Compound; Space group; Case; Theory; Remark; Result
Ag2GaSiSr; -; (100) thin film, about 9 Å thick (on the ordered crystal's own axes); HSE; -; work function Φ 3.4 eV
C2Hf3N2Zr; R3m; O substitutional on C (next to 3 Hf and 3 Zr), 1 in 8; r²SCAN+D3(BJ); -; substitution energy -3.0 eV
Nb2IrSi2; C2/m; Bi substituting for Si (next to 1 Ir, 7 Nb and 1 Si), 1 in 12; GGA-PBEsol; -; mean density of states in a window of roughly ±0.4 eV centred on E_F 0.502 states/eV per atom
Al2ClITe2; Cm; Si substitutional on Al (next to 1 Cl), 1 in 12; rVV10; doubtful; substitution energy 2.1 eV
AgBi3Br2O4(1 1 0) surface; Amm2; 3.9 Å film; GGA-PBEsol; -; "average distance from each atom to its closest neighbor 2.193 Å; vertical distance between the film's topmost and bottommost nuclei 2.669 Å; closest atom–atom distance 2.040 Å"
SrMgAu2Zn2; P-3m1; -; GGA-PBEsol; -; formation energy from the elements -0.5 eV/atom
Br2S2Zr; P-1; -; HSE06+D3(BJ); -; "theoretical minimum direct energy gap 2.333 eV; hole eff. mass (directional harmonic avg.) 1.574 m₀"
FeNb6Sn2; P31m; -; SOGGA; -; mean density of states in a window of roughly ±0.4 eV centred on E_F 0.797 states/eV per atom
Au4In2SbSn(1 0 0) surface; I4/mmm; 5.6 Å film; r²SCAN; -; theoretical band-gap energy 0.0 eV
O12V6W; R-3; neutral antisite W on the vanadium sublattice, 38-atom cell; r²SCAN+D3(BJ)-ATM; doubtful: the average over energy may be far from the value at the Fermi level itself, and can even change the other way; "mean density of states in a window of roughly ±0.4 eV centred on E_F 0.220 states/eV per atom; spin polarisation near the Fermi level 69.97 %"
GaIn3Se2Te2; P3m1; Bi substitutional on Se (site 4 of 4), 1 in 12; PBEsol+D3(BJ); doubtful; "total spin magnetic moment of the cell 0.312 μ_B; max. atomic spin moment m_s 0.033 μ_B"
ScPd14Zn; P4/mmm; neutral Pd vacancy (site 3 of 5), 32-atom cell; MS-PBEl; -; mean density of states in a window of roughly ±0.4 eV centred on E_F 1.109 states/eV per atom